{"compound": "Ga₂AlSb₃", "space_group": "P3m1, no. 156", "system": "P3m1 atomic arrangement with 33% mixed pairs", "method": "LAK", "remark": "doubtful: it includes the strain energy of another functional's geometry", "energy relative to the P3m1 order with 17% unlike pairs [meV/atom]": 0.330}
{"compound": "Ti₂PtPdSi₄", "space_group": "Pm, no. 6", "system": "uniaxially strained by +2% along [010]", "method": "optB88-vdW", "density of states within about 0.2 eV of the Fermi level [states/eV per atom]": 0.432}
{"compound": "chalcopyrite AgAlSe₂", "space_group": "I-42d, no. 122", "method": "MACE-MPA-0 (machine-learned potential)", "lowest optical phonon at the zone centre (negative if imaginary) [cm⁻¹]": 23.20}
{"compound": "MgPbS₂", "space_group": "P4/mmm, no. 123", "method": "PET-MAD-S 1.6 (machine-learned potential)", "volume [Å³/atom]": 22.9}
{"compound": "LiAlO₂", "space_group": "R-3m, no. 166", "method": "GGA-PBE", "mean electron mass [m_e]": 0.46}
{"compound": "PbGe₇", "space_group": "P3m1, no. 156", "system": "uniaxial strain ∥ [0001]: +2%, transverse dimensions constant", "method": "GGA-PBE", "mean distance to the nearest neighbour [Å]": 2.557, "shortest distance from Pb to its first shell of neighbours [Å]": 2.692, "longest distance from Pb to its first shell of neighbours [Å]": 2.800}
{"compound": "ZrMoNi₆", "space_group": "Pmm2, no. 25", "method": "EAM (force field)", "lowest optical phonon at the zone centre (negative if imaginary) [cm⁻¹]": 60.48}
{"compound": "ScGaO₃", "space_group": "Pnma, no. 62", "method": "GGA-PBEsol", "volume [Å³/atom]": 10.0}